{"formula": "Heusler Ru2TiSi", "xc": "AMSET without the carriers' screening of phonons (r2SCAN's bands fitted to HSE06's, with spin-orbit coupling)", "hole mobility at 900 K (AMSET) [cm² V⁻¹ s⁻¹]": 106, "(S²σ)_max for hole doping (AMSET, T = 900 K) [μW/(cm K²)]": 54.0, "AMSET thermopower at 900 K for 10¹⁹ cm⁻³ hole doping [uV/K]": 348, "p-type zT_max at 900 K for an assumed κ_lat": 1.58, "hole drift mobility along the second-best axis at T = 900 K from AMSET [cm² V⁻¹ s⁻¹]": 106, "polar optical phonon scattering rate of holes in the pure crystal at 900 K [per ps]": 52.3}
{"formula": "KMgBi", "sg": "No. 129", "case": "temperature: 900, bands: hse06, carriers: holes, doping: 19", "xc": "AMSET without the carriers' screening of phonons (r2SCAN's bands fitted to HSE06's, with spin-orbit coupling)", "hole mobility at 900 K (AMSET) [cm² V⁻¹ s⁻¹]": 14, "hole drift mobility along the second-best axis at T = 900 K from AMSET [cm² V⁻¹ s⁻¹]": 21, "relative contribution of polar optical phonons to hole scattering in the pure crystal at 900 K [%]": 94, "polar optical phonon scattering rate of holes in the pure crystal at 900 K [per ps]": 238.2, "μh (p = 10¹⁹ cm⁻³, 900 K, AMSET) [cm² V⁻¹ s⁻¹]": 13, "σ (p = 10¹⁹ cm⁻³, 900 K, AMSET) [S/cm]": 22}
{"formula": "Mg3Bi2", "sg": "I-42d", "case": "temperature: 900, bands: hse06, carriers: holes, doping: 19", "xc": "AMSET without the carriers' screening of phonons (r2SCAN's bands fitted to HSE06's, with spin-orbit coupling)", "hole mobility at 900 K (AMSET) [cm² V⁻¹ s⁻¹]": 29, "hole drift mobility along the second-best axis at T = 900 K from AMSET [cm² V⁻¹ s⁻¹]": 28, "relative contribution of polar optical phonons to hole scattering in the pure crystal at 900 K [%]": 91, "polar optical phonon scattering rate of holes in the pure crystal at 900 K [per ps]": 117.0, "μh (p = 10¹⁹ cm⁻³, 900 K, AMSET) [cm² V⁻¹ s⁻¹]": 26, "σ (p = 10¹⁹ cm⁻³, 900 K, AMSET) [S/cm]": 45}
{"formula": "CsGaP2", "sg": "No. 14", "xc": "AMSET without the carriers' screening of phonons (r2SCAN's bands fitted to HSE06's, with spin-orbit coupling)", "hole mobility at 900 K (AMSET) [cm² V⁻¹ s⁻¹]": 1, "(S²σ)_max for hole doping (AMSET, T = 900 K) [μW/(cm K²)]": 9.8, "AMSET thermopower at 900 K for 10¹⁹ cm⁻³ hole doping [uV/K]": 639, "p-type zT_max at 900 K for an assumed κ_lat": 0.72, "hole drift mobility along the second-best axis at T = 900 K from AMSET [cm² V⁻¹ s⁻¹]": 2, "polar optical phonon scattering rate of holes in the pure crystal at 900 K [per ps]": 409.8}
{"formula": "half-Heusler ZrPtPb", "case": "temperature: 900, bands: hse06, carriers: holes, doping: 19", "xc": "AMSET without the carriers' screening of phonons (r2SCAN's bands fitted to HSE06's, with spin-orbit coupling)", "hole mobility at 900 K (AMSET) [cm² V⁻¹ s⁻¹]": 41, "hole drift mobility along the second-best axis at T = 900 K from AMSET [cm² V⁻¹ s⁻¹]": 41, "relative contribution of polar optical phonons to hole scattering in the pure crystal at 900 K [%]": 90, "polar optical phonon scattering rate of holes in the pure crystal at 900 K [per ps]": 47.4, "μh (p = 10¹⁹ cm⁻³, 900 K, AMSET) [cm² V⁻¹ s⁻¹]": 37, "σ (p = 10¹⁹ cm⁻³, 900 K, AMSET) [S/cm]": 59}
{"formula": "Ag2CdGeS4", "sg": "P-42m", "case": "temperature: 900, bands: hse06, carriers: holes, doping: 19", "xc": "AMSET without the carriers' screening of phonons (r2SCAN's bands fitted to HSE06's, with spin-orbit coupling)", "hole mobility at 900 K (AMSET) [cm² V⁻¹ s⁻¹]": 3, "hole drift mobility along the second-best axis at T = 900 K from AMSET [cm² V⁻¹ s⁻¹]": 4, "relative contribution of polar optical phonons to hole scattering in the pure crystal at 900 K [%]": 92, "polar optical phonon scattering rate of holes in the pure crystal at 900 K [per ps]": 331.2, "μh (p = 10¹⁹ cm⁻³, 900 K, AMSET) [cm² V⁻¹ s⁻¹]": 3, "σ (p = 10¹⁹ cm⁻³, 900 K, AMSET) [S/cm]": 5}
{"formula": "Ag2BeGeTe4", "sg": "No. 82", "case": "temperature: 900, bands: hse06, carriers: holes, doping: 19", "xc": "AMSET without the carriers' screening of phonons (r2SCAN's bands fitted to HSE06's, with spin-orbit coupling)", "hole mobility at 900 K (AMSET) [cm² V⁻¹ s⁻¹]": 51, "hole drift mobility along the second-best axis at T = 900 K from AMSET [cm² V⁻¹ s⁻¹]": 50, "relative contribution of polar optical phonons to hole scattering in the pure crystal at 900 K [%]": 86, "polar optical phonon scattering rate of holes in the pure crystal at 900 K [per ps]": 57.5, "μh (p = 10¹⁹ cm⁻³, 900 K, AMSET) [cm² V⁻¹ s⁻¹]": 40, "σ (p = 10¹⁹ cm⁻³, 900 K, AMSET) [S/cm]": 64}
{"formula": "NaBiTeSe", "sg": "R3m", "case": "temperature: 900, bands: hse06, carriers: holes, doping: 19", "xc": "AMSET without the carriers' screening of phonons (r2SCAN's bands fitted to HSE06's, with spin-orbit coupling)", "hole mobility at 900 K (AMSET) [cm² V⁻¹ s⁻¹]": 2, "hole drift mobility along the second-best axis at T = 900 K from AMSET [cm² V⁻¹ s⁻¹]": 3, "relative contribution of polar optical phonons to hole scattering in the pure crystal at 900 K [%]": 94, "polar optical phonon scattering rate of holes in the pure crystal at 900 K [per ps]": 522.8, "μh (p = 10¹⁹ cm⁻³, 900 K, AMSET) [cm² V⁻¹ s⁻¹]": 2, "σ (p = 10¹⁹ cm⁻³, 900 K, AMSET) [S/cm]": 4}